Computed values

Compound; Space group; System; Functional; Remark; Result; expt.
Cd₂AsCl; P6̄m2; -; PET-OMat-S (machine-learned potential); without LO-TO splitting; highest zone-center phonon frequency 144 cm⁻¹; -
niobium molybdenum sulfide (Nb₂MoS₆); -; 2D form; DFT-PBEsol; doubtful: the gap is so narrow that the bands may be crossed or inverted; computed band gap 0.1 eV; -
ZnSnN2; P-6m2; -; DFT (LDA); -; density of states within about 0.2 eV of the Fermi level 0.158 states/eV per atom; -
rhombohedral BFO; -; at 3 GPa; hybrid DFT (HSE06); -; net magnetic moment 0.0 μB per atom; BiFeO3 (perovskite): saturation moment per atom = 0.01 μB (in a saturating field, 5 K, weak ferromagnetism of canted antiferromagnet, epitaxial film, SQUID magnetometry)
Ti-Ni-Al compound TiNi₂Al; Fm3̄m; -; EAM (force field); -; volume 14 Å³ per atom; -
ordered WS₀.₅Se₁.₅; -; 2D form; HSE06@PBE; doubtful; electron affinity 3.5 eV; -
Pb2SiSe4; P21/c; +1.5% biaxial strain in the (001) plane, other dimensions held; HSE06@PBE; -; computed band gap 2.2 eV; -
Pt-Au compound PtAu₃; Pm3̄m; cell parameters taken from Ru₃Pt; PET-OMAD-S (machine-learned potential); -; "shear modulus (Hill average) 92.41 GPa; Young's modulus (Hill average) 260.7 GPa; elastic constant C11 548.0 GPa; elastic constant C12 454.6 GPa; elastic constant C44 145.6 GPa; Poisson's ratio (Hill average) 0.411"; -
Sr₂GaSbO₆; P4/mmm; -; DFT-PBE; -; "density 5.978 g/cm³; mean distance to the nearest neighbour 2.117 Å; lattice constant a 3.979 Å; lattice constant c 8.119 Å; mean distance from the Sr site to its 12 nearest neighbours 2.842 Å"; Sr2GaSbO6 (tetragonal, I4/m): density = 6.22 g/cm³
Ba3ZrTi2O9; Cmm2; +1.6% biaxial strain in the (100) plane, other dimensions held; DFT-PBEsol; -; "energy relative to the unstrained cell 6.436 meV/atom; mean in-plane stress, positive in tension 4.904 GPa"; -
TiSiO4; C2; -; DFT (r2SCAN); -; mean electron effective mass 2.52 electron masses; -
calcium iron sulfide (CaFe₂S₄); I4₁/amd; at 3 GPa; DFT-PBE; -; volume 17 Å³ per atom; -
calcium rhenium cobalt oxide (Ca₃Re₂CoO₉); Cmcm; -; PBE+U; -; formation energy -2.4 eV per atom; -
aluminum vanadium telluride (AlVTe₄); -; 2D form, in-plane strain: +1.6%, biaxial; hybrid DFT (HSE06); doubtful: this k-mesh is coarse for a metal; work function 5.0 eV; -
zinc indium gallium oxide (Zn₃InGaO₆); R3m; (0001)-plane biaxial strain: +1.2%; DFT (LDA); -; volume 12 Å³ per atom; -
copper lead oxide (Cu₂PbO₂); C2/c; shear strain of +1.12% between the [001] and [010] directions; DFT (r2SCAN); -; "energy relative to the unstrained cell 0.132 meV/atom; shear stress 0.240 GPa"; -